{"compound": "rutile GeO2", "space_group": "P42/mnm", "system": "(110) surface, 15.6 Å film", "method": "rigid-ion Morse (force field)", "surface formation energy [J/m2]": 1.92}
{"compound": "(010)-oriented In2Te2S surface", "space_group": "Cm, No. 8", "system": "8.5 Å thick layer", "method": "LDA", "remark": "doubtful: it includes the strain energy of another functional's geometry", "surface formation energy [J/m2]": 0.30}
{"compound": "(0001)-oriented Li2AuP surface", "space_group": "P63/mmc, No. 194", "system": "15.6 Å thick layer", "method": "PET-OMat-S (machine-learned potential)", "surface formation energy [J/m2]": 0.38}
{"compound": "AgRu", "space_group": "P-6m2", "system": "(11-20) surface, 8.1 Å film", "method": "RPBE", "remark": "doubtful: it includes the strain energy of another functional's geometry", "surface formation energy [J/m2]": 1.04}
{"compound": "rutile HfO2", "space_group": "P42/mnm", "system": "(110) surface, 6.9 Å film", "method": "PBE", "surface formation energy [J/m2]": 0.75}
{"compound": "YAl2Si2", "space_group": "P-3m1", "system": "(11-20) surface, 6.3 Å film", "method": "PBEsol", "surface formation energy [J/m2]": 1.20}
{"compound": "(110)-oriented tetragonal CuZr2 surface", "system": "6.8 Å thick layer", "method": "MACE-MPA-0 (machine-learned potential)", "surface formation energy [J/m2]": 1.59}
{"compound": "SnGeSb2Te5", "space_group": "Cm", "system": "(010) surface, 12.4 Å film", "method": "PET-OMAD-S (machine-learned potential)", "surface formation energy [J/m2]": 0.15}
{"compound": "LaAl2Pb2", "space_group": "P-3m1", "system": "(10-11) surface, 7.3 Å film", "method": "LDA", "surface formation energy [J/m2]": 0.54}
{"compound": "Fe4Co", "space_group": "C2/m", "system": "(100) surface, 10.4 Å film", "method": "PBEsol", "remark": "doubtful", "surface formation energy [J/m2]": 3.62}
{"compound": "(10-10)-oriented alpha-lithium aluminate surface", "space_group": "R-3m, No. 166", "system": "8.2 Å thick layer", "method": "PW91", "remark": "doubtful: it includes the strain energy of another functional's geometry", "surface formation energy [J/m2]": 3.37}
{"compound": "(110)-oriented NaCl-type strontium telluride surface", "system": "9.4 Å thick layer", "method": "PET-OMAD-S (machine-learned potential)", "surface formation energy [J/m2]": 0.59}
{"compound": "(11-20)-oriented hexagonal antiperovskite Ba3NSb surface", "system": "7.6 Å thick layer", "method": "PBE", "surface formation energy [J/m2]": 0.42}
{"compound": "CdHgSeTe", "space_group": "R3m", "system": "(11-20) surface, 9.1 Å film", "method": "PW91", "surface formation energy [J/m2]": 0.22}
{"compound": "(10-10)-oriented Ti3CN2 surface", "space_group": "P-3m1, No. 164", "system": "10.4 Å thick layer", "method": "SevenNet-l3i5 (machine-learned potential)", "surface formation energy [J/m2]": 2.83}
{"compound": "(110)-oriented Na2ClF surface", "space_group": "P4/mmm, No. 123", "system": "13.3 Å thick layer", "method": "PBE+D3(BJ)", "remark": "doubtful: it includes the strain energy of another functional's geometry", "surface formation energy [J/m2]": 0.19}
{"compound": "LaOBiTe2", "space_group": "P4/nmm", "system": "(110) surface, 8.5 Å film", "method": "r2SCAN+D4", "remark": "doubtful: it includes the strain energy of another functional's geometry", "surface formation energy [J/m2]": 0.53}
{"compound": "(11-20)-oriented MgSnAs2 surface", "space_group": "R3m, No. 160", "system": "6.4 Å thick layer", "method": "PBEsol", "surface formation energy [J/m2]": 0.59}
{"compound": "(100)-oriented Ta2Mo2CN surface", "space_group": "I-4m2, No. 119", "system": "8.7 Å thick layer", "method": "PBEsol", "surface formation energy [J/m2]": 2.36}
{"compound": "(11-20)-oriented CdZnTe2 surface", "space_group": "P3m1, No. 156", "system": "9.0 Å thick layer", "method": "PBE", "surface formation energy [J/m2]": 0.15}
{"compound": "(10-11)-oriented BaGe3 surface", "space_group": "P63/mmc, No. 194", "system": "11.5 Å thick layer", "method": "PBEsol", "surface formation energy [J/m2]": 0.49}
{"compound": "ZnTe", "space_group": "F-43m", "system": "(110) surface, 6.5 Å film", "method": "PBE", "surface formation energy [J/m2]": 0.26, "experiment": "surface energy = 0.56 J/m² ((110) face, fracture energy, fracture experiments)"}
{"compound": "(110)-oriented LiAsSe2 surface", "space_group": "C2/m, No. 12", "system": "5.4 Å thick layer", "method": "optB86b-vdW", "remark": "doubtful: it includes the strain energy of another functional's geometry", "surface formation energy [J/m2]": 0.29}
{"compound": "(110)-oriented Hf2CN surface", "space_group": "P4/mmm, No. 123", "system": "9.1 Å thick layer", "method": "AM05", "remark": "doubtful: it includes the strain energy of another functional's geometry", "surface formation energy [J/m2]": 1.67}